pristine Cu(111), Cl atom (in Al2Cl5; bonded to Al, and to Cu of the surface; one of 2 alike) of reacted Al2Cl6 (split into Al2Cl5 (on Cu) and Cl (on Cu)), coverage 1.14 per nm²; r2SCAN ΔSCF on r2SCAN+rVV10 geometries (remark: its lab check passed, but had no case like this; other products may be lower); Cl 2p3/2 XPS peak position on a Fermi-referenced binding-energy scale calibrated with one measured line: 198.52 eV
Ru(0001)-p(2×2)-O (θ = 1/4, hcp sites), Cl atom (bonded to 3 Ru of the surface) of reacted TiCl4 (split into Cl3Ti (on O and Ru) and Cl (on Ru)), coverage 0.99 per nm²; RPBE ΔSCF on r2SCAN+rVV10 geometries (remark: its lab check passed, but had no case like this; other products may be lower); Cl 2p3/2 XPS peak position on a Fermi-referenced binding-energy scale calibrated with one measured line: 198.84 eV